r2SCAN + Landauer transport predicts that the Cl-containing Σ7 (0001) CSL twist boundary in hcp Ru (solute in place of Ru, solute density per area 0.75 nm⁻²) (remark: this method missed its lab check on pure metals' clean boundaries; may not be converged) has a RA_doped − RA_clean of -0.024 fΩ m², a specific resistance of 0.603 fΩ m², a mean electron reflectance of 50.4 % and a Landauer conductance per unit cross-sectional area of 0.8358 ×10¹⁵ S/m².

PBEsol + SOC + Landauer transport predicts that O at the coherent Σ3 (112)[1-10] twin STGB of W (bcc) (interstitial solute, 1.36×10¹⁴ atoms/cm²) (remark: the same calculation in r2SCAN missed its lab check on pure metals' clean boundaries; the functionals differ widely on the added resistance; may not be converged) has a RA_doped − RA_clean of 0.050 fΩ m², a specific resistance of 1.24 fΩ m², a mean electron reflectance of 49.2 % and a Landauer conductance per unit cross-sectional area of 0.3970 ×10¹⁵ S/m².

PBEsol + Landauer transport predicts that the Mg impurity in a Σ7 [-111](321) symmetric tilt boundary of BCC Mo (solute in place of Mo, solute density per area 1.08 nm⁻²) (remark: the same calculation in r2SCAN missed its lab check on pure metals' clean boundaries; may not be converged) has a RA_doped − RA_clean of 0.082 fΩ m², a specific resistance of 0.820 fΩ m², a mean electron reflectance of 50.3 % and a Landauer conductance per unit cross-sectional area of 0.6130 ×10¹⁵ S/m².

r2SCAN + Landauer transport predicts that Ru at the Σ11 (332)[1-10] symmetric tilt grain boundary in fcc Cu (solute in place of Cu, solute density per area 0.83 nm⁻²) (remark: this method missed its lab check on pure metals' clean boundaries; may not be converged) has a RA_doped − RA_clean of 0.106 fΩ m², a specific resistance of 0.288 fΩ m², a mean electron reflectance of 24.4 % and a Landauer conductance per unit cross-sectional area of 0.8478 ×10¹⁵ S/m².

PBEsol + Landauer transport predicts that Ti at the Σ3 (112)[1-10] symmetric tilt grain boundary in fcc Ir (substituting for Ir, 2.76 solute atoms per nm²) (remark: the same calculation in r2SCAN missed its lab check on pure metals' clean boundaries; the solute hardly binds there; the solute's site lies off the boundary plane; may not be converged) has a RA_doped − RA_clean of 0.142 fΩ m², a specific resistance of 0.705 fΩ m², a mean electron reflectance of 58.7 % and a Landauer conductance per unit cross-sectional area of 0.8321 ×10¹⁵ S/m².

r2SCAN + Landauer transport gives Ti at the Σ7 (321)[-111] symmetric tilt grain boundary in fcc Rh (substituting for Rh, 3.7 solute atoms per nm²) (remark: this method missed its lab check on pure metals' clean boundaries; the solute hardly binds there; the solute's site lies off the boundary plane; may not be converged) a RA_doped − RA_clean of 0.127 fΩ m², a specific resistance of 0.630 fΩ m², a mean electron reflectance of 59.3 % and a Landauer conductance per unit cross-sectional area of 0.9411 ×10¹⁵ S/m².